Calculated properties

Compound & Symmetry & Case & Functional & Remark & Result \\
\hline
FeCr$_{2}$Se$_{4}$ & C2/m, no. 12 & -1.5% biaxial strain parallel to (010) & MACE-MPA-0 (machine-learned potential) & - & average volume per atom 18.8 Å³/atom \\
La1 Rb1 S2 & R-3m, rhombohedral & -2% biaxial strain in the (0001) plane & WC & - & energy relative to the unstrained structure 7.164 meV atom⁻¹; average in-plane stress (σ$_{xx}$ + σ$_{yy}$)/2 (tensile > 0) -1.801 GPa \\
RhCo & P-6m2, no. 187 & - & PW91 & doubtful: it includes the strain energy of another functional's geometry & energy relative to the P63/mmc ordering -3.265 meV atom⁻¹ \\
Mg$_{3}$Hg$_{3}$Se$_{5}$S & Cm, no. 8 & - & GLLB-SC & - & m$_{e}$* 0.09 m_0 \\